First-principles data

| compound | symmetry | theory | remark | enthalpy of mixing ΔH_mix from the I-43d end members Hf3N4 and Ge3N4 [meV/atom] |
|---|---|---|---|---|
| Hf2GeN4 | I-42d | HSE06 hybrid DFT | doubtful: it includes the strain energy of another functional's geometry | 46.40 |
| tetragonal Ge2 Hf1 N4 | I-42d | PET-MAD-S 1.6 (machine-learned potential) | doubtful: the cell and its end members may not have kept one structure | 57.04 |